Computed values

Q: What does PBEsol with a finer k-mesh on r²SCAN+rVV10 geometries give for a shorted capacitor of polar (Pca21) Hf0.5Zr0.5O2 (111) between Pt(111) electrodes (6 cation planes thick, ordered alloy, fcc Pt strained to fit the film, abrupt single-domain model, polarization counted from cubic fluorite, with 1/2 N added for each outermost cation at its top interface, at the bottom electrode) (remark: the same calculation in r2SCAN+rVV10 missed its lab check; an electrode reconstructed; includes any change in the interface's bonding)?
A: The electron barrier change ΔΦ_n upon polarization switching (away from the electrode minus toward it) is -0.03 eV.

Task: estimate the r²SCAN+rVV10 result for a shorted FeCAP made of (111)-oriented Pca21 Hf0.5Zr0.5O2 and Ru(0001) electrodes (6 cation planes thick, ordered alloy, hcp Ru strained to fit the film, abrupt single-domain model, polarization counted from cubic fluorite, with Ge in place of all the outermost cations at its top interface, at the bottom electrode) (remark: this method missed its lab check; includes any change in the interface's bonding).
Answer: electron barrier change ΔΦ_n upon polarization switching (away from the electrode minus toward it) -0.23 eV and effective screening length -0.033 Å

Q: What does PBEsol on r²SCAN+rVV10 geometries give for a shorted capacitor of polar (Pca21) Hf0.5Zr0.5O2 (001) on Ti-ended TiN(111) and under Ir(111) (8 cation planes thick, ordered alloy, rock-salt TiN and fcc Ir strained to fit the film, abrupt single-domain model, polarization counted from cubic fluorite, at the bottom electrode) (remark: the same calculation in r2SCAN+rVV10 missed its lab check; the top electrode is strained by up to 6.9%; includes any change in the interface's bonding)?
A: The electron barrier change ΔΦ_n upon polarization switching (away from the electrode minus toward it) is 0.58 eV.

Task: estimate the LDA on r²SCAN+rVV10 geometries result for a shorted FeCAP made of (001)-oriented Pca21 Hf0.5Zr0.5O2 and Mo(110) electrodes (8 cation planes thick, ordered alloy, bcc Mo strained to fit the film, abrupt single-domain model, polarization counted from cubic fluorite, with 1/2 O added for each outermost cation at its top interface, at the top electrode) (remark: the same calculation in r2SCAN+rVV10 missed its lab check; includes any change in the interface's bonding).
Answer: electron barrier change ΔΦ_n upon polarization switching (away from the electrode minus toward it) -0.19 eV

Q: What does PBEsol with a finer k-mesh on r²SCAN+rVV10 geometries give for the Mo(110)/wz-Al0.67Sc0.33N(0001)/Mo(110) heterostructure under short-circuit conditions (8 cation planes thick, ordered alloy with zigzag chains of the rarer cation, bcc Mo strained to fit the film, single domain, with In in place of all the outermost cations at its top interface, at the bottom electrode) (remark: the same calculation in r2SCAN+rVV10 missed its lab check; an interface reacted; includes any change in the interface's bonding)?
A: The electron barrier change ΔΦ_n upon polarization switching (away from the electrode minus toward it) is -0.43 eV.

Q: What does TASK on r²SCAN+rVV10 geometries give for an MFM capacitor at V = 0 (film: Pca21 Hf0.5Zr0.5O2 (001), both electrodes: TiN (111) with Ti termination) (8 cation planes thick, ordered alloy, rock-salt TiN strained to fit the film, abrupt single-domain model, polarization counted from cubic fluorite, with 1/2 F added for each outermost cation at its top interface, at the bottom electrode) (remark: the same calculation in r2SCAN+rVV10 missed its lab check; sensitive to spin; includes any change in the interface's bonding)?
A: The electron barrier change ΔΦ_n upon polarization switching (away from the electrode minus toward it) is 0.69 eV.

Task: estimate the r²SCAN+rVV10 result for polar o-Hf0.5Zr0.5O2(001) (space group Pca2_1) between ZrN(001) electrodes in short circuit (ordered alloy, 8 cation layers thick, ZrN (NaCl structure) strained to the film's in-plane lattice, single-domain state, abrupt interfaces, polarization zero at cubic fluorite) (remark: this method missed its lab check; includes any change in the interface's bonding).
Answer: electron barrier change ΔΦ_n upon polarization switching (away from the electrode minus toward it) 0.00 eV and effective screening length 0.000 Å

Task: estimate the r²SCAN+rVV10 result for an MFM capacitor at V = 0 (film: Pca21 Hf0.5Zr0.5O2 (001), both electrodes: TaN (111) with Ta termination) (8 cation planes thick, ordered alloy, rock-salt TaN strained to fit the film, abrupt single-domain model, polarization counted from cubic fluorite, with 1 O removed for each outermost cation at its top interface, at the bottom electrode) (remark: this method missed its lab check; an electrode reconstructed; includes any change in the interface's bonding).
Answer: electron barrier change ΔΦ_n upon polarization switching (away from the electrode minus toward it) -0.91 eV and effective screening length -0.076 Å

Task: estimate the r²SCAN+rVV10 result for a shorted capacitor of polar (Pca21) Hf0.5Zr0.5O2 (111) between Rh(111) electrodes (6 cation planes thick, ordered alloy, fcc Rh strained to fit the film, abrupt single-domain model, polarization counted from cubic fluorite, with 1 O removed for each outermost cation at its top interface, at the bottom electrode) (remark: this method missed its lab check; includes any change in the interface's bonding).
Answer: electron barrier change ΔΦ_n upon polarization switching (away from the electrode minus toward it) -0.21 eV and effective screening length -0.030 Å

Q: What does RPBE on r²SCAN+rVV10 geometries give for a RuAl(110)/Pca2_1-Hf0.5Zr0.5O2(001)/RuAl(110) heterostructure under short-circuit boundary conditions (8 cation planes thick, ordered alloy, CsCl-type RuAl strained to fit the film, abrupt single-domain model, polarization counted from cubic fluorite, with 1/2 O removed for each outermost cation at its top interface, at the bottom electrode) (remark: the same calculation in r2SCAN+rVV10 missed its lab check; includes any change in the interface's bonding)?
A: The electron barrier change ΔΦ_n upon polarization switching (away from the electrode minus toward it) is -0.13 eV.

Q: What does RPBE on r²SCAN+rVV10 geometries give for a shorted FeCAP made of (001)-oriented Pca21 ZrO2 and Mo(110) electrodes (8-cation-layer film, bcc-Mo strained to the film lattice, abrupt monodomain model, polarization referenced to the cubic fluorite phase) (remark: the same calculation in r2SCAN+rVV10 missed its lab check; includes any change in the interface's bonding)?
A: The electron barrier change ΔΦ_n upon polarization switching (away from the electrode minus toward it) is 0.02 eV.

Q: What does PBEsol on r²SCAN+rVV10 geometries give for ferroelectric t-PbZr0.5Ti0.5O3(001) (P4mm) between (001)-oriented palladium plates with no voltage across them (N = 17 cation layers, PbO terminating layer, chemically ordered alloy, fcc Pd in-plane strained to the film, one domain) (remark: the same calculation in r2SCAN+rVV10 missed its lab check; an interface reacted; includes any change in the interface's bonding)?
A: The electron barrier change ΔΦ_n upon polarization switching (away from the electrode minus toward it) is -0.22 eV.